At the DFT (PBEsol) level, the neutral v(Si) defect (site 3 of 4) in Si4TaTi (Amm2, #38) (30-atom cell) shows a density of states within about 0.4 eV of the Fermi level of 0.318 states/eV per atom. At the PW91 level, the W(Nb) defect in C3NbTa2 (P-3m1, #164) (1 in 4) shows a density of states within about 0.4 eV of the Fermi level of 0.326 states/eV per atom. At the DFT (PBEsol) level, the neutral Si(Nb) defect in C4NbSi3 (P3m1, #156) (32-atom cell) shows a density of states within about 0.4 eV of the Fermi level of 0.202 states/eV per atom. According to DFT (r2SCAN), the neutral v(Cu) defect in Cr2CuS4 (I41/amd, #141) (28-atom cell) has a density of states within about 0.4 eV of the Fermi level of 0.365 states/eV per atom, a spin polarisation near the Fermi level of 68.78 %, a net spin moment of the cell of 19.44 μB and a largest spin moment on one atom of 2.569 μB. According to DFT (r2SCAN), Co3NiSi8 (Pmmm, #47) has a density of states within about 0.4 eV of the Fermi level of 0.240 states/eV per atom. At the DFT (PBEsol) level, Ag2MgZn3 (Cmcm) shows a density of states within about 0.4 eV of the Fermi level of 0.222 states/eV per atom and a highest zone-centre vibration of the computed cell of 376.6 cm⁻¹. According to DFT (PBEsol), the neutral N(i) defect in HfN2Ta (P-6m2, #187) (36-atom cell) has a density of states within about 0.4 eV of the Fermi level of 0.295 states/eV per atom. At the RPBE level, AlAs2Ga3N2 (Pm, #6) shows a density of states within about 0.4 eV of the Fermi level of 0.060 states/eV per atom. According to revTPSS, CoCuNi (P3m1, #156) has a density of states within about 0.4 eV of the Fermi level of 1.004 states/eV per atom, a spin polarisation near the Fermi level of -65.03 % and a largest spin moment on one atom of 1.655 μB. At the DFT (r2SCAN) level, Fe (Fm-3m, #225) (remark: doubtful) shows a density of states within about 0.4 eV of the Fermi level of 1.575 states/eV per atom. At the DFT (PBEsol) level, IrPdSi2 (1 0 0) (Pmn21, #31) (3.5 Å film) shows a density of states within about 0.4 eV of the Fermi level of 0.596 states/eV per atom. At the DFT (LDA) level, the neutral S(Co) defect in Co2NiS4 (I41/amd, #141) (28-atom cell) shows a density of states within about 0.4 eV of the Fermi level of 0.468 states/eV per atom. At the DFT (PBE) level, the neutral v(Ta) defect in N2NbTa (Amm2, #38) (under +3% of biaxial strain in the (11-20) plane, 32-atom cell) shows a density of states within about 0.4 eV of the Fermi level of 0.255 states/eV per atom. At the DFT (LDA) level, a neutral Ga vacancy in LiGa (Fd-3m) (32-atom cell) shows a density of states within about 0.4 eV of the Fermi level of 0.162 states/eV per atom. According to optB88-vdW, NZr (P63/mmc, #194) has a density of states within about 0.4 eV of the Fermi level of 0.275 states/eV per atom. According to PBE+D3(BJ), the Se(S) defect (site 3 of 6) in PdS6WZr (Cm, #8) (1 in 18) has a density of states within about 0.4 eV of the Fermi level of 0.205 states/eV per atom. According to DFT (LDA), Al2Y (Fd-3m, #227) has a density of states within about 0.4 eV of the Fermi level of 0.516 states/eV per atom. According to DFT (r2SCAN), the neutral P(Mn) defect in MnP4Rh (P2/m, #10) (24-atom cell) has a density of states within about 0.4 eV of the Fermi level of 0.218 states/eV per atom. According to DFT (PBE), B4Mo (Immm, #71) has a density of states within about 0.4 eV of the Fermi level of 0.102 states/eV per atom. According to DFT (PBEsol), the Co(Ru) defect in Al4CuRu (I422, #97) (1 in 4) has a density of states within about 0.4 eV of the Fermi level of 0.485 states/eV per atom. According to DFT (PBE), MoS4Ta (Pm, #6) (remark: doubtful) has a density of states within about 0.4 eV of the Fermi level of 0.411 states/eV per atom. At the DFT (LDA) level, Bi substituting for As in Ag3AsS4 (P-43m) (1 in 4) (remark: doubtful) shows a density of states within about 0.4 eV of the Fermi level of 0.302 states/eV per atom. According to DFT (LDA), Zr substituting for Hf in C14 HfAl2 (P63/mmc) (1 in 12) has a density of states within about 0.4 eV of the Fermi level of 0.364 states/eV per atom. At the optB88-vdW level, the neutral v(Se) defect (site 2 of 3) in SSe3TaW (P3m1, #156) (24-atom cell) (remark: doubtful) shows a density of states within about 0.4 eV of the Fermi level of 0.222 states/eV per atom.